Within GGA-PBEsol, RuNi3Pt2 in Amm2 is found to have a magnetic moment of 0.40 μ_B/atom.
Within r²SCAN, hexagonal Fe3As(0001) in P63/mmc (d_slab = 4.2 Å) is found to have a magnetic moment of 2.22 μ_B/atom.
Within BEEF-vdW, tetragonal V4FeGe3 in I4/mcm is found to have a magnetic moment of 0.28 μ_B/atom.
Within HSE, orthorhombic MnCoGe(001) (d_slab = 10.5 Å) is found to have a magnetic moment of 1.60 μ_B/atom.